When R-3m GeSb2Te4(0001) on Fm-3m SrO(100) is calculated with r2SCAN+rVV10 with HSE06 band edges, the VBO (GeSb$_{2}$Te$_{4}$ relative to SrO) is 0.809 eV and the CBO (GeSb$_{2}$Te$_{4}$ relative to SrO) is -3.74 eV.
We ran r2SCAN+rVV10 on Re (0001) [P6$_{3}$/mmc] on a Cr$_{2}$O$_{3}$ (01$\bar{1}$2) [R$\bar{3}$c] substrate, coincidence cell 2 (remark: this method failed a lab check: work of separation) and found that its ideal work of separation (W$_{sep}$) is 2.52 J/m^2.
We ran r2SCAN+rVV10 on V$_{3}$B$_{2}$ (100) [P4/mbm] on a SrO (100) [Fm$\bar{3}$m] substrate (remark: this method failed a lab check: work of separation) and found that its ideal work of separation (W$_{sep}$) is 2.09 J/m^2.
We ran r2SCAN+rVV10 on SnO$_{2}$ (100) [P4$_{2}$/mnm] on a MgF$_{2}$ (110) [P4$_{2}$/mnm] substrate and found that its ideal work of separation (W$_{sep}$) is 0.648 J/m^2, its minimum distance across the interface d$_{min}$ is 1.97 Å and its interfacial dipole is -0.196 eV.
We ran r2SCAN+rVV10 on BAs (110) [F$\bar{4}$3m] on an AgTaF$_{6}$ (102) [P4$_{2}$/mcm] substrate and found that its ideal work of separation (W$_{sep}$) is 0.623 J/m^2, its minimum distance across the interface d$_{min}$ is 1.49 Å and its interfacial dipole is -0.325 eV.
We ran r2SCAN+rVV10 with HSE06 band edges on an Al (110) [Fm$\bar{3}$m] contact to Si$_{3}$N$_{4}$ (10$\bar{1}$0) [P6$_{3}$/m], coincidence cell 2 (remark: this method failed a lab check: a barrier's change between two metals on one substrate) and found that its Φ$_{Bn}$ is 2.73 eV and its Φ$_{Bp}$ is 3.06 eV.
When In (001) [I4/mmm] on a Ti$_{2}$InN (10$\bar{1}$1) [P6$_{3}$/mmc] substrate, coincidence cell 4 is calculated with r2SCAN+rVV10, the ideal work of separation (W$_{sep}$) is 1.75 J/m^2, the minimum distance across the interface d$_{min}$ is 2.81 Å and the work function difference (In minus Ti$_{2}$InN) is 0.231 eV.
We ran r2SCAN with HSE06 band edges on Mo$_{5}$Si$_{3}$ on top of Si (111) and found that its Φ$_{Bn}$ is 0.533 eV and its Φ$_{Bp}$ is 0.586 eV.
When Co (0001) in contact with antifluorite-type Na$_{2}$O (111) is calculated with r2SCAN+rVV10 with HSE06 band edges, the Φ$_{Bn}$ is 2.49 eV.
When Fm-3m NdS(100) on I4/mmm Sr2TiO4(001), fit 2 is calculated with r2SCAN+rVV10, the minimum distance across the interface d$_{min}$ is 2.25 Å and the interfacial dipole is 0.859 eV.
We ran r2SCAN with HSE06 band edges on Y5Si3 on Ge(111) and found that its Φ$_{Bn}$ is 0.374 eV and its Φ$_{Bp}$ is 0.278 eV.
We ran r2SCAN+rVV10 with HSE06 band edges on OsP$_{2}$ (010) [Pnnm] deposited on BeF$_{2}$ (10$\bar{1}$0) [P3$_{1}$21] and found that its VBO (OsP$_{2}$ relative to BeF$_{2}$) is 5.12 eV and its CBO (OsP$_{2}$ relative to BeF$_{2}$) is -4.57 eV.
When AlN (10$\bar{1}$0) [P6$_{3}$mc] on a MgO (100) [Fm$\bar{3}$m] substrate, coincidence cell 2 is calculated with r2SCAN+rVV10, the ideal work of separation (W$_{sep}$) is 1.37 J/m^2, the minimum distance across the interface d$_{min}$ is 1.87 Å and the interfacial dipole is 1.88 eV.
When RuO$_{2}$ (100) [P4$_{2}$/mnm] on a SrCN$_{2}$ (01$\bar{1}$2) [R$\bar{3}$m] substrate is calculated with r2SCAN+rVV10 (remark: this method failed a lab check: work of separation), the ideal work of separation (W$_{sep}$) is 0.899 J/m^2.
When NaO (0001) [P$\bar{6}$2m] on a HfS$_{2}$ (0001) [P$\bar{3}$m1] substrate is calculated with r2SCAN+rVV10, the ideal work of separation (W$_{sep}$) is 0.374 J/m^2, the minimum distance across the interface d$_{min}$ is 2.77 Å and the interfacial dipole is -1.73 eV.
We ran r2SCAN+rVV10 on PrB$_{6}$ (111) [Pm$\bar{3}$m] on an AcOBr (001) [P4/nmm] substrate and found that its minimum distance across the interface d$_{min}$ is 3.05 Å and its interfacial dipole is 0.393 eV.
When Ta$_{3}$B$_{2}$ (110) [P4/mbm] on a GaPO$_{4}$ (0001) [P3$_{1}$21] substrate is calculated with r2SCAN+rVV10, the minimum distance across the interface d$_{min}$ is 1.97 Å.
We ran r2SCAN+rVV10 with HSE06 band edges on Au (001) in contact with β-YF3-type YF$_{3}$ (010) and found that its Φ$_{Bn}$ is 4.43 eV.
When Mg (0001) [P6$_{3}$/mmc] on a TiSi (001) [Pnma] substrate is calculated with r2SCAN+rVV10, the ideal work of separation (W$_{sep}$) is 1.71 J/m^2, the minimum distance across the interface d$_{min}$ is 2.69 Å and the work function difference (Mg minus TiSi) is -0.0838 eV.
We ran r2SCAN+rVV10 on I4/m CsAgO(100) on Pnma LaYO3(110) and found that its ideal work of separation (W$_{sep}$) is 1.03 J/m^2, its minimum distance across the interface d$_{min}$ is 2.20 Å and its interfacial dipole is -0.902 eV.
We ran r2SCAN+rVV10 on PrH$_{2}$ (111) [Fm$\bar{3}$m] on a K$_{2}$Te (111) [Fm$\bar{3}$m] substrate and found that its minimum distance across the interface d$_{min}$ is 2.51 Å and its interfacial dipole is 1.82 eV.
We ran HSE06 with r2SCAN's spin-orbit shift on 1L-SnO/1L-InSe and found that its calculated energy gap of InSe is 2.39 eV and its calculated energy gap of SnO is 3.96 eV.
When Al1 Fe1 Sc1 (Amm2) is calculated with r2SCAN, the magnetization M is 0.6 Bohr magnetons per atom.
We ran r2SCAN+rVV10 on Ag (110) [Fm$\bar{3}$m] on an InPO$_{4}$ (112) [Cmcm] substrate, coincidence cell 2 and found that its minimum distance across the interface d$_{min}$ is 2.28 Å and its interfacial dipole is -1.59 eV.